According to rev-vdW-DF2 with HSE06 band edges, H on Se's site in MgZn7Se8 in F-43m (an ordered alloy, on the 16e site with 3 Zn + 1 Mg neighbours at a mean 2.47 Å, with the pure elements as reservoirs) (remark: not checked against measurements) has a formation energy with Fermi level in mid gap of 2.60 eV and a most stable charge with Fermi level in mid gap of 1 e.
At the HSE06 level, F on O's site next to La on Hf's site in HfSiO4 in I41/amd (charge -1, spin 1/2, about Cs symmetry, nucleus: O with 1 Si at 1.64 Å and 2 Hf at 2.08 to 2.18 Å, 1.64 Å from the atom with the most spin) (remark: this charge is never the stable one) shows a principal ¹⁷O hyperfine value (smallest in size) of -84.5 MHz, a principal ¹⁷O hyperfine value (middle in size) of -85.6 MHz, a principal ¹⁷O hyperfine value (largest in size) of -116 MHz and a core-polarization part of the isotropic ¹⁷O hyperfine coupling of 6.13 MHz.
According to r2SCAN, interstitial nitrogen in niobium carbide (NbC) in Fm-3m, No. 225 (other low-energy position, N in place of a host C pushed off-site, N neighbors Nb ×6 and C ×1, N offset 0.21 Å from the nearest regular C lattice site) has a shortest N-Nb distance of 2.20 Å and a shortest N-C distance of 2.51 Å.
At the r2SCAN+rVV10 level, MoSSe bilayer undergoing AbA BcB → AbA CaC interlayer sliding, layers S-Mo-Se (lower) and Se-Mo-S (upper) counted from the bottom (biaxial strain of +2%, stacking sequence read from the bottom up, capital letters denote anions) (remark: not checked against measurements) shows a lattice constant (fixed at the lone layer's with this strain) of 3.300 Å, a magnitude of the electrostatic potential step across a lone MoSSe layer on this lattice of 0.723 V, a change in the electrostatic potential step (vacuum above minus below) of 85.3 mV, a switchable 2D polarization (half the magnitude of the change in the vertical dipole per area) of 0.378 pC/m, an interlayer binding energy of 20.64 meV/Å² and a sliding barrier of 14.63 meV per unit cell.
At the BEEF-vdW on rescaled rev-vdW-DF2 geometries level, Co_Ru in Ru(10-11) (site depth 0.3 Å) (remark: the same calculation in rev-vdW-DF2 missed its lab check on pure metals) shows a substitution energy (Co taken from ferromagnetic solid Co, Ru returned to solid Ru) of 0.08 eV.
According to optB88-vdW//rev-vdW-DF2, the reaction HCOOH* → HCOO* + H* on Ir(111) precovered with 7.8 CO per nm² (1.03 nm² cell) (remark: not checked against measurements) has a reaction energy (each species adsorbed separately) of -0.52 eV.
At the DD-r2SCAN level, Si on Ga's site next to a vacancy of Ga in wurtzite GaN in P63mc (net spin 2 μB at charge 0 and 1 μB at charge -1) (remark: the spin is unsure; such values missed their lab check) shows a relaxation energy (charge 0, from the geometry of charge -1) of 0.59 eV, a Huang Rhys factor (charge 0, from the geometry of charge -1) of 14, an effective phonon energy (charge 0, along the 0/-1 configuration coordinate) of 36 meV, a relaxation energy (charge -1, from the geometry of charge 0) of 0.65 eV, a Huang Rhys factor (charge -1, from the geometry of charge 0) of 15 and an effective phonon energy (charge -1, along the 0/-1 configuration coordinate) of 39 meV.
At the r2SCAN level, an In atom (bonded to 5 O; 3.88 Å from the defect) at interstitial H (charge -1; as H on metal; nearest metals Ga at 1.5 Å, Ga at 2.6 Å, Ga at 2.7 Å, In at 2.8 Å and Ga at 3.1 Å) in a-InGaO (In:Ga = 1:5) (remark: such values missed their lab check, which had only other elements; a learned potential made the glass; usually not the lowest form at this charge; includes a lasting rearrangement of the glass) shows a quadrupole coupling C_Q of ¹¹⁵In of 131 MHz and a field-gradient asymmetry η of 0.84.
At the r2SCAN level, an H atom (of a hydroxyl; nearest O at 0.996 and 1.65 Å; its O has Ga at 1.85 Å (which has 4 O), Zn at 1.97 Å (4 O)) at interstitial H (charge -1; as a hydroxyl; nearest metals Ga at 2.3 Å, Zn at 2.5 Å, Ga at 2.5 Å, Ga at 2.8 Å and Zn at 3.0 Å) in amorphous 1:1:2 indium-gallium-zinc oxide (remark: such values missed their lab check, which had only other elements; a learned potential made the glass; metals trap two of the electrons, and in HSE06 such forms are almost never as stable as charge +1; includes a lasting rearrangement of the glass) shows a quadrupole coupling C_Q of ²H of 0.199 MHz and a field-gradient asymmetry η of 0.11.
According to HSE06 on r2SCAN geometries, an O atom (bonded to 3 In and 1 Zn; 3.70 Å from the defect) at interstitial H (charge +1; as a hydroxyl; nearest metals Zn at 2.4 Å, Zn at 2.5 Å, Zn at 2.6 Å, Zn at 2.7 Å and In at 2.7 Å) in amorphous In-Zn oxide (In:Zn = 1:2) (remark: such values missed their lab check; a learned potential made the glass) has a quadrupole coupling C_Q of ¹⁷O of -0.69 MHz.
According to TASK on r2SCAN geometries, heavily doped GaAs (F-43m) with 3.12% substitution of Ga by Ca ([Ca] = 6.9×10²⁰ cm⁻³) (periodic charge-neutral doping, pristine r2SCAN lattice constants, SOC not included) (remark: not checked against measurements) has a Fermi level below the valence band edge (undoped host with as many holes in rigid bands) of 0.236 eV and a density of states at the Fermi level (undoped host with as many holes in rigid bands) of 4.6e+21 per eV per cm³.
At the PBEsol on r2SCAN geometries level, Sb_Ta substitutional defect in amorphous Ta39Al14N47 (mean value over the sites sampled) (remark: not checked against measurements; a learned potential made the glass) shows a substitution energy (against bulk Sb and bulk Ta) of 2.84 eV.
At the PBEsol level, interstitial arsenic in indium gallium zinc oxide (ZnInGaO4) in R3m, No. 160 (modeled as ordered, charge state q = +3) (remark: its small supercell probably lowers the symmetry; rough, as an atom is too loosely held to be harmonic) shows an on-site force constant of As (softest direction) of 21.2 eV/Å², an on-site force constant of As (intermediate direction) of 21.2 eV/Å² and an on-site force constant of As (stiffest direction) of 23.2 eV/Å².
According to HSE06 on r2SCAN geometries, a Ga atom (with a share of the trapped electrons; neighbours O at 1.86, 1.87 and 1.89 Å; nearest metal Ga at 2.49 Å; 5.09 Å from the defect) at interstitial H (charge -1; as a hydroxyl; nearest metals Zn at 2.3 Å, Ga at 2.6 Å, In at 2.7 Å, In at 2.7 Å and In at 2.8 Å) in amorphous In-Ga-Zn oxide (In:Ga:Zn = 1:2:1) (remark: such values missed their lab check; a learned potential made the glass; metals trap two of the electrons, and in HSE06 such forms are almost never as stable as charge +1; includes a lasting rearrangement of the glass) has a quadrupole coupling C_Q of ⁷¹Ga of -21.6 MHz and a field-gradient asymmetry η of 0.16.
According to HSE06, vacant O site near the boundary between non-crystalline HfO2 and non-crystalline Al2O3 (site in the amorphous Al2O3 film, 1.9 Å off interface 1, CN = 3 (Al)) (remark: one site in one model; shallow levels aren't counted; a lower structure may be missing) has a stable charge with the Fermi level at the VBM of amorphous HfO2 of 2 e and a stable charge with the Fermi level at the CBM of amorphous HfO2 of 0.00 e.
According to CCSD(T)//ωB97X-D3(BJ), the gas-phase dissociative electron attachment e⁻ + SnH3(NEt2) → SnH3 + NEt2⁻ (remark: not checked against measurements) has a thermochemical threshold energy at 0 K of 1.89 eV.
According to LAK on r2SCAN geometries, an O atom (bonded to 4 Zn; 3.15 Å from the defect) at an O vacancy holding two H (charge +2; as one H on metal and a hydroxyl; the missing O was bonded to 2 In and 2 Zn; nearest metals Zn at 1.9 Å, Zn at 1.9 Å, In at 2.6 Å, In at 2.9 Å and Zn at 3.3 Å) in a-InZnO (In:Zn = 1:5) (remark: such values missed their lab check; a learned potential made the glass; the sign means little, as η is near 1) has a quadrupole coupling C_Q of ¹⁷O of 2.10 MHz.
At the B3LYP-D4/C-PCM level, the first transition structure in the reaction where the H2PO4⁻ anion cleaves the Si–N bond of Si(NH2)2(OH)–NH2 (a molecular model of silicon nitride) in water (3 further explicit waters, etchant at 1 mol/L, associative path; at this point: Si-O forms) shows a Si-N distance (bond to the leaving group) of 1.885 Å, a magnitude of the imaginary frequency of 67 cm-1, a Si-O distance (forming bond) of 2.635 Å and an angle between the forming bond and the bond to the leaving group of 170 degrees.
According to RPBE//rev-vdW-DF2, the elementary step SiH2Cl2(ads) → SiHCl2(ads) + H(ads) on CsCl-structured RuSi(110) terminated by both Ru and Si, at CO precoverage of 6.2 nm⁻² (slab area 0.97 × 10⁻¹⁴ cm² per cell) (remark: the reactant is unbound in this method, so this means little) has an activation barrier from the adsorbed reactant of 0.68 eV.
At the HSE06 ΔSCF on r2SCAN+rVV10 geometries level, an F atom (in F3S, which has no bond to the surface; bonded to S; F-S 1.58 Å) of reacted SF6 (split into F3S (with no bond to the surface), F (on In), F (on As) and F (on Ga)) on bare In0.5Ga0.5As(110) (coverage 0.69 per nm²) (remark: its lab check passed, but had no case like this; the alloy is an ordered stand-in; other products may be lower; less sure, as electrons probably drifted into a level that the hole pulls down) shows a core-level F 1s binding energy (from the vacuum level of the adsorbate-free surface, calibrated to one measured line) of 692.81 eV.
According to r2SCAN, an O atom (bonded to 3 In and 1 Ga; 3.93 Å from the defect) at an O vacancy (charge 0; the missing O was bonded to 3 In; nearest metals In at 1.7 Å, In at 2.0 Å, In at 2.2 Å, In at 3.2 Å and In at 3.3 Å) in a-InGaO (In:Ga = 2:1) (remark: not checked against measurements; a learned potential made the glass; with the core hole its sign may differ) has an initial-state O 1s binding-energy shift (relative to its element's mean in the defect-free film) of 0.29 eV and an initial-state O 1s binding-energy shift (relative to the same atom without the defect) of -0.19 eV.
According to r2SCAN, an N vacancy near the interface of SiO2 on the polar faces of GaN (0.7 Å into the GaN from interface 2, the N face, (000-1), of GaN against SiO2, at a site bonded to 3 Ga + 1 Si, Fermi level at the VBM of GaN, against N2 molecules) (remark: one site in one model; not checked against measurements) has a formation energy (charge 0) of 4.43 eV and a formation energy (charge -1) of 6.75 eV.
At the r2SCAN level, Pd on C's site in Si2CN4 in Aea2 (remark: this charge state isn't settled) shows a distance from the Pd atom to its nearest neighbour, N (charge -4) of 2.06 Å and a displacement of the Pd atom from the lattice site (charge -4) of 0.72 Å.
At the ωB97X-D3(BJ) level, an intermediate of the gas-phase protolysis Ir(hfac)(CO)2 + N2H4 → Ir(NH2NH)(CO)2 + Hhfac (singlet, whose only reacting bonds are the old H-N and the new Ir-N; Hhfac: hexafluoroacetylacetone (enol), hfac: hexafluoroacetylacetonate) shows a H-O distance (bond that the reaction forms) of 1.54 Å and a H-O Mayer bond order (bond that the reaction forms) of 0.21.